First-principles data

formula; space group; functional; CIELAB lightness L*; CIELAB red-green coordinate a*; b*; chroma C*
Rh5Cu2GaB2; P4/mbm; r²SCAN; 77; 0.00; 1; 1